Crystal; Symmetry; Case; Functional; Remark; Result; observed
TiRh7; Fm-3m; -; r²SCAN; -; near-Fermi-level density of states (DOS, window half-width ≈ 0.4 eV) 0.952 states/eV per atom; -
Ba2OsHO6; Cm; neutral oxygen monovacancy (V_{O}) (site 4 of 5), 30 atoms/cell; GGA-PBEsol; "not the ground state; doubtful: the cell isn't fully relaxed"; "total spin moment m_s of the cell 3 μ_B; maximum site-projected spin moment 1.051 μ_B"; -
TaWMoP3; P-6m2; -; r²SCAN; -; near-Fermi-level density of states (DOS, window half-width ≈ 0.4 eV) 0.411 states/eV per atom; -
Mg9LaRh3; P-1; neutral rhodium monovacancy (V_{Rh}) (next to 10 Mg), 26 atoms/cell; MS-B86bl; -; near-Fermi-level density of states (DOS, window half-width ≈ 0.4 eV) 0.614 states/eV per atom; -
PbSnO3 (lead metastannate); C2/m; (110) face, slab thickness = 12.7 Å; WC; -; VBM depth below vacuum 5.3 eV; -
MnAl2; Fddd; -; OFR2; -; "near-Fermi-level density of states (DOS, window half-width ≈ 0.2 eV) 0.354 states/eV per atom; spin polarization near the Fermi level -95.30 %; maximum site-projected spin moment 1.241 μ_B"; -
La3Pd5Si; C2/m; Co substituting for Pd (12-fold site), 1 in 20; r²SCAN; -; ΔE_sub 1.5 eV; -
Hf2TiNbSi8; Pm; Ta substituting for Hf (site 1 of 2), 1 in 4; r²SCAN; -; near-Fermi-level density of states (DOS, window half-width ≈ 0.4 eV) 0.357 states/eV per atom; -
Cu7Al; R-3m; (11-20) surface, 6.4 Å film; HSE06; -; work function φ 4.2 eV; -
K2Cd2STe2; C2/m; -; GGA-PBEsol; -; static dielectric constant κ 13; -
SrRh2Zn; R-3m; (11-20) surface, 10.9 Å film; GGA-PBEsol; -; near-Fermi-level density of states (DOS, window half-width ≈ 0.2 eV) 0.939 states/eV per atom; -
SrBi2O4; C2/m; -; HSE06+D3; -; volume per atom 19 Å3/atom; -
Ti5Sb3(101) slab; I4/mcm; slab thickness = 4.8 Å; MS-B86bl; -; near-Fermi-level density of states (DOS, window half-width ≈ 0.2 eV) 1.091 states/eV per atom; -
Pd3Se; I-4; -; GGA-PBEsol; -; volume per atom 15 Å3/atom; -
beta-niobium hemicarbide(11-20) slab; -; slab thickness = 10.8 Å; PET-MAD-S 1.6 (machine-learned potential); -; E_surf 3.2 J m⁻²; -
MgYCuP2; P3m1; -; PET-OMat-S (machine-learned potential); -; K_0 67 GPa; -
ordered ZnS0.75Te0.25; P-4m2; aluminum-for-zinc substitution (Al_{Zn}) (next to 4 S), on 1 of 16 sublattice sites; HSE06; -; "calculated max. energy gap near E_F 1.783 eV; calculated gap between the highest occupied and lowest unoccupied levels 0.000 eV"; -
Ta2W2S3Se5; P3m1; neutral W vacancy (site 2 of 2), 48-atom cell, from the pure elements; rVV10; -; defect formation energy 4.4 eV; -
NbW4Mo; P3m1; -; PET-OMAD-S (machine-learned potential); -; volume per atom 16 Å3/atom; -
RhAl8(100) slab; I4/mmm; slab thickness = 12.6 Å; HSE06; -; work function φ 3.9 eV; -
Nb2PtPd9; P4/mmm; neutral Pd vacancy (site 3 of 4), 24-atom cell; HSE06; -; near-Fermi-level density of states (DOS, window half-width ≈ 0.4 eV) 0.349 states/eV per atom; -
C15 NbCr2; Fd-3m; -; optB88-vdW; doubtful: it includes the strain energy of another functional's geometry; formation enthalpy 0.0 eV/atom; formation enthalpy -5 kcal/mol (298 K)
Pb6TeSe3Br4; P1; -; GGA-PBEsol; -; volume per atom 34 Å3/atom; -
Ga2Al2PAs3; Pmm2; -; GAM; -; volume per atom 23 Å3/atom; -